Simulation summary

transition-state theory on rev-vdW-DF2//r2SCAN+rVV10 gives the reaction CF3COOH → O2CCF3* + H* (opening one of the surface's Si-N bonds) on a-Si$_3$N$_4$ with 4.3 NH$_2$/nm² and 4.3 NH/nm² (1.16 nm² supercell, gas pressure 10 Pa) (remark: this method missed its lab check on sticking probabilities; its edge-sharing tetrahedra may be unusually reactive; one patch of a glass that a learned potential made; the slab has a lower form; with estimated vibrations) an Arrhenius parameter E$_a$ for the rate constant from the adsorbed state at 250 °C of 0.06 eV, a log10 of the forward rate constant from the adsorbed state (s⁻¹) at 250 °C of 12.0, a log10 of the reverse rate constant in s⁻¹ at 250 °C of 7.8 and a log10 of the forward turnover frequency in s⁻¹ at 250 °C, neglecting the reverse reaction of 4.3.